DFT results

compound & symmetry & case & functional & remark & result \\
\hline
baddeleyite-type hafnium oxide & - & Si$_{\mathrm{O}}$, on the 4e site with 3 Hf + 1 O neighbours at a mean 2.19 Å & DFT-r2SCAN & - & number of singly occupied orbitals in the -4 charge state 0.0; Si local moment for q = -3 (PAW sphere) -0.01 μB \\
tetragonal lead titanate & - & Y$_{\mathrm{Pb}}$ & DFT-r2SCAN & - & number of singly occupied orbitals in the +1 charge state 0.0; number of singly occupied orbitals in the 0 charge state 1 \\
ceria (CeO$_{2}$) & - & Al$_{\mathrm{Ce}}$ & DFT-r2SCAN & - & number of singly occupied orbitals in the +3 charge state 0.0; number of singly occupied orbitals in the +2 charge state 1; number of singly occupied orbitals in the +1 charge state 0.0; number of singly occupied orbitals in the -1 charge state 0.0; Al local moment for q = +2 (PAW sphere) 0.00 μB \\
hexagonal lanthanum oxide & P$\bar{3}$m1, No. 164 & N$_{\mathrm{i}}$ & DFT-r2SCAN & the spin is unsure; a lower state may be missing; the guest may have taken a host atom's site & number of singly occupied orbitals in the -3 charge state 0.0 \\
wurtzite gallium nitride & - & Pt$_{\mathrm{Ga}}$ & DFT-r2SCAN & the spin is unsure & number of singly occupied orbitals in the +3 charge state 0.0; number of singly occupied orbitals in the +2 charge state 1; number of singly occupied orbitals in the +1 charge state 2; number of singly occupied orbitals in the 0 charge state 3; number of singly occupied orbitals in the -1 charge state 2; number of singly occupied orbitals in the -2 charge state 1 \\
CuAu-ordered AlGaAs$_{2}$ & - & P$_{\mathrm{i}}$, an ordered alloy & DFT-r2SCAN & the spin is unsure; a lower state may be missing & number of singly occupied orbitals in the +1 charge state 0.0; number of singly occupied orbitals in the 0 charge state 1; number of singly occupied orbitals in the -1 charge state 0.0; P local moment for q = 0 (PAW sphere) 0.11 μB \\
alpha-aluminum fluoride & - & Cl$_{\mathrm{i}}$ & DFT-r2SCAN & the spin is unsure; a lower state may be missing; the guest may have taken a host atom's site & number of singly occupied orbitals in the +3 charge state 0.0; number of singly occupied orbitals in the -1 charge state 0.0 \\
B-tantalum pentoxide & - & Zr$_{\mathrm{Ta}}$ & DFT-r2SCAN & - & number of singly occupied orbitals in the +1 charge state 0.0; number of singly occupied orbitals in the 0 charge state 1; number of singly occupied orbitals in the -1 charge state 0.0 \\
gamma-indium monoselenide & - & N$_{\mathrm{i}}$ & r2SCAN+rVV10 & the spin is unsure; a lower state may be missing & number of singly occupied orbitals in the 0 charge state 1; number of singly occupied orbitals in the -1 charge state 0.0; N local moment for q = 0 (PAW sphere) 0.60 μB \\
wurtzite AlN & P63mc & Na on Al's site & DFT-r2SCAN & - & number of singly occupied orbitals in the -1 charge state 1; number of singly occupied orbitals in the -2 charge state 0.0 \\
HfZrO4 & P-1 & In on Zr's site, an ordered alloy & DFT-r2SCAN & - & number of singly occupied orbitals in the +1 charge state 0.0; number of singly occupied orbitals in the 0 charge state 1; number of singly occupied orbitals in the -1 charge state 0.0 \\
3C-gallium phosphide & - & Zn$_{\mathrm{i}}$ & DFT-r2SCAN & a lower state may be missing & number of singly occupied orbitals in the +2 charge state 0.0; number of singly occupied orbitals in the +1 charge state 1 \\
ferroelectric lithium tantalate & R3c, No. 161 & Ru$_{\mathrm{Ta}}$ & DFT-r2SCAN & the spin is unsure & number of singly occupied orbitals in the +3 charge state 0.0; number of singly occupied orbitals in the +2 charge state 1; number of singly occupied orbitals in the +1 charge state 2; number of singly occupied orbitals in the 0 charge state 3; number of singly occupied orbitals in the -1 charge state 2; number of singly occupied orbitals in the -2 charge state 1 \\
zinc-blende aluminum antimonide & - & Sn$_{\mathrm{Sb}}$ & r2SCAN+rVV10 & - & number of singly occupied orbitals in the 0 charge state 1; number of singly occupied orbitals in the -1 charge state 0.0 \\
molybdenite (molybdenum disulfide) & P6$_{3}$/mmc, No. 194 & P$_{\mathrm{Mo}}$ & r2SCAN+rVV10 & - & number of singly occupied orbitals in the 0 charge state 1; number of singly occupied orbitals in the -1 charge state 0.0; P local moment for q = 0 (PAW sphere) 0.01 μB \\
B4 zinc oxide & - & Pd$_{\mathrm{Zn}}$ & DFT-r2SCAN & the spin is unsure & number of singly occupied orbitals in the +1 charge state 3; number of singly occupied orbitals in the 0 charge state 2; number of singly occupied orbitals in the -1 charge state 1; Pd local moment for q = +1 (PAW sphere) 1.54 μB; Pd local moment for q = 0 (PAW sphere) 1.24 μB; Pd local moment for q = -1 (PAW sphere) 0.60 μB \\
zinc-blende GeSi & - & Ta$_{\mathrm{i}}$ & DFT-r2SCAN & the spin is unsure; a lower state may be missing & number of singly occupied orbitals in the 0 charge state 1; number of singly occupied orbitals in the -1 charge state 0.0; Ta local moment for q = 0 (PAW sphere) 0.30 μB \\
GeSi$_{3}$ & P$\bar{4}$m2, No. 115 & Ag$_{\mathrm{Si}}$, an ordered alloy, on the 2g site with 2 Si + 2 Ge neighbours at a mean 2.38 Å & DFT-r2SCAN & the spin is unsure & number of singly occupied orbitals in the 0 charge state 1; number of singly occupied orbitals in the -1 charge state 0.0; Ag local moment for q = 0 (PAW sphere) 0.11 μB \\
c-boron nitride & - & La$_{\mathrm{B}}$ & DFT-r2SCAN & - & number of singly occupied orbitals in the +2 charge state 0.0; number of singly occupied orbitals in the +1 charge state 1; number of singly occupied orbitals in the 0 charge state 0.0; La local moment for q = +1 (PAW sphere) 0.18 μB \\
ScAl7N8 & Cm & W on Sc's site, an ordered alloy & DFT-r2SCAN & the spin is unsure & number of singly occupied orbitals in the +3 charge state 0.0; number of singly occupied orbitals in the +2 charge state 1; number of singly occupied orbitals in the +1 charge state 2; number of singly occupied orbitals in the 0 charge state 3; W local moment for q = +2 (PAW sphere) 0.78 μB; W local moment for q = +1 (PAW sphere) 1.56 μB \\
C & Fd-3m & La on C's site & DFT-r2SCAN & - & number of singly occupied orbitals in the +2 charge state 1; number of singly occupied orbitals in the +1 charge state 0.0; number of singly occupied orbitals in the 0 charge state 1; number of singly occupied orbitals in the -1 charge state 0.0; La local moment for q = +2 (PAW sphere) 0.20 μB; La local moment for q = 0 (PAW sphere) 0.19 μB \\
tetragonal barium titanate & - & N$_{\mathrm{O}}$, on the 2c site with 2 Ti neighbours at a mean 1.99 Å & DFT-r2SCAN & the perfect host is probably unstable at 0 K; the spin is unsure & number of singly occupied orbitals in the +5 charge state 0.0; number of singly occupied orbitals in the +4 charge state 1; number of singly occupied orbitals in the +2 charge state 1; number of singly occupied orbitals in the 0 charge state 1; number of singly occupied orbitals in the -1 charge state 0.0; N local moment for q = +4 (PAW sphere) 0.33 μB \\
trigonal yttrium oxyfluoride & - & W$_{\mathrm{Y}}$ & DFT-r2SCAN & the spin is unsure & number of singly occupied orbitals in the +3 charge state 0.0; number of singly occupied orbitals in the +2 charge state 1; number of singly occupied orbitals in the +1 charge state 2; number of singly occupied orbitals in the -1 charge state 2; number of singly occupied orbitals in the -2 charge state 3; number of singly occupied orbitals in the -3 charge state 0.0 \\
sinoite (disilicon dinitride oxide) & - & P$_{\mathrm{i}}$ & DFT-r2SCAN & the spin is unsure; a lower state may be missing & number of singly occupied orbitals in the +3 charge state 0.0; number of singly occupied orbitals in the +2 charge state 1; number of singly occupied orbitals in the +1 charge state 0.0; number of singly occupied orbitals in the 0 charge state 1; number of singly occupied orbitals in the -1 charge state 0.0; number of singly occupied orbitals in the -3 charge state 0.0 \\
hafnon (hafnium silicate) & - & W$_{\mathrm{i}}$ & DFT-r2SCAN & the spin is unsure; a lower state may be missing & number of singly occupied orbitals in the +6 charge state 0.0; number of singly occupied orbitals in the +5 charge state 1; number of singly occupied orbitals in the +3 charge state 3; number of singly occupied orbitals in the +2 charge state 2; number of singly occupied orbitals in the +1 charge state 1; number of singly occupied orbitals in the 0 charge state 0.0 \\
ferroelectric orthorhombic zirconia & - & Ag$_{\mathrm{i}}$ & DFT-r2SCAN & the spin is unsure; a lower state may be missing & number of singly occupied orbitals in the +3 charge state 0.0; number of singly occupied orbitals in the +2 charge state 1; number of singly occupied orbitals in the +1 charge state 0.0; number of singly occupied orbitals in the -1 charge state 0.0; Ag local moment for q = +2 (PAW sphere) 0.35 μB \\
MgO & Fm-3m & interstitial B & DFT-r2SCAN & the spin is unsure; a lower state may be missing & number of singly occupied orbitals in the +3 charge state 0.0; number of singly occupied orbitals in the 0 charge state 1; number of singly occupied orbitals in the -1 charge state 2; B local moment for q = 0 (PAW sphere) 0.30 μB; B local moment for q = -1 (PAW sphere) 0.56 μB \\
cubic BAs & F-43m & La on B's site & DFT-r2SCAN & - & number of singly occupied orbitals in the +1 charge state 1; number of singly occupied orbitals in the 0 charge state 0.0; La local moment for q = +1 (PAW sphere) 0.05 μB \\
alpha-alumina & - & Be$_{\mathrm{Al}}$ & DFT-r2SCAN & - & number of singly occupied orbitals in the +3 charge state 0.0; number of singly occupied orbitals in the 0 charge state 1; number of singly occupied orbitals in the -1 charge state 0.0 \\
anatase TiO2 & I41/amd & Ru on Ti's site & DFT-r2SCAN & the spin is unsure & number of singly occupied orbitals in the -2 charge state 0.0; Ru local moment for q = +3 (PAW sphere) 0.67 μB; Ru local moment for q = +2 (PAW sphere) 1.37 μB; Ru local moment for q = +1 (PAW sphere) 2.04 μB; Ru local moment for q = 0 (PAW sphere) 1.54 μB; Ru local moment for q = -1 (PAW sphere) 0.86 μB \\
zinc-blende cadmium sulfide & - & P$_{\mathrm{S}}$ & DFT-r2SCAN & - & number of singly occupied orbitals in the +2 charge state 1; number of singly occupied orbitals in the +1 charge state 0.0; number of singly occupied orbitals in the 0 charge state 1; number of singly occupied orbitals in the -1 charge state 0.0; P local moment for q = +2 (PAW sphere) 0.26 μB \\
silicon-I & - & W$_{\mathrm{i}}$ & DFT-r2SCAN & the spin is unsure; a lower state may be missing & number of singly occupied orbitals in the +2 charge state 2; number of singly occupied orbitals in the +1 charge state 1; number of singly occupied orbitals in the 0 charge state 0.0; W local moment for q = +2 (PAW sphere) 0.75 μB; W local moment for q = +1 (PAW sphere) 0.36 μB \\